Calculated properties

| Compound | Symmetry | System | Theory | Remark | Result |
|---|---|---|---|---|---|
| CaMgP₂Se₆ | R3, no. 146 | ultrathin sheet, 4 ML | rVV10 | doubtful | CBM depth below vacuum 4.36 eV |
| Ca₂LaSbO₆ | P2₁/c, no. 14 | (0 0 1) slab, 12.3 Å thin film | HISS+SOC | doubtful: the cells may differ in a second way, such as a distortion that only some of them made, so their differences needn't come from the stated change | CBM depth below vacuum 1.13 eV |
| Ca₄PdO₆ | R3̄c, no. 167 | - | r²SCAN+D3(BJ) | - | calculated widest band gap in the vicinity of the Fermi level 2.257 eV; calculated E_gap (HOMO-LUMO) 2.257 eV |
| Mo₂Rh₂Pt₅ | C2/m, no. 12 | (1 0 0) slab, 4.1 Å thin film | r2SCAN | - | work function 5.05 eV |